Computed values

compound, space group, functional, remark, total magnetic moment per atom [Bohr magnetons per atom]
BiCu16Zn8Si7Te31I, Cm, HSEsol, -, 0.00
(N2O)(SO2F2)2, P1, r2SCAN+rVV10, -, 0.00
Cu9Mg2GaSn4Te16, P-4, DFT-r2SCAN, -, 0.00
CuOsRe2, #63, DFT-r2SCAN, -, 0.00
GaZr2, #194, DFT-r2SCAN, -, 0.00
FN2NaRe, #123, DFT-PBEsol, -, 0.00
BInMnO4, #62, r2SCAN+U, -, 0.00
Cu4PbPt8, #139, DFT-r2SCAN, -, 0.00
Bi2O6Te, #19, DFT-HSE06, -, 0.00
AlS2ScTe, #164, HSE06+D3, -, 0.00
Cu16S16Si7Te16TiZn8, #3, r2SCANh, -, 0.00
GaPSZn, #29, HSEsol, -, 0.00
CsF5MgSr, #129, r2SCAN+rVV10, -, 0.00
O5Sb2Si, #36, DFT-r2SCAN, -, 0.00
B14BaGe4K2N14, #143, DFT-r2SCAN, -, 0.00
Ag3GaKO12Ta3, #11, DFT-PBEsol, the magnetic order is undecided, 0.10
Rh2Ir7HgSn8Bi2, R-3m, DFT-r2SCAN, -, 0.00
pyrochlore Dy2O7Ti2, -, DFT-r2SCAN, 4f moments left out, 0.00
Ba4O15Ta7, #123, DFT-r2SCAN, -, 0.00
CsTa8Te12, P-1, r2SCAN+rVV10, -, 0.00
Rb2Sc6Te9, #189, r2SCAN+rVV10, -, 0.00
H3Mo3N, #164, DFT-r2SCAN, -, 0.00
Mn2Co5Si12, P4/mmm, DFT-r2SCAN, -, 0.00
Al2CsNaS2Te2, #12, r2SCAN+rVV10, -, 0.00